Computed values

Crystal; Symmetry; Case; Method; Result
Sr₂IrGe; R3m; Ni_Ir, 14.3% Ni doping; vdW-DF2; density of states within about 0.4 eV of the Fermi level 0.765 states/eV per atom
SrPbHf2O6; Cm; -; DD-RSH-CAM; theoretical band gap 4.57 eV